Computed values

Calculations on tetragonal potassium superoxide with rev-vdW-DF2 yield a spin moment per O atom of 0.33 Bohr magnetons.
Calculations on tetragonal cesium superoxide with optB86b-vdW yield a spin moment per O atom of 0.33 Bohr magnetons.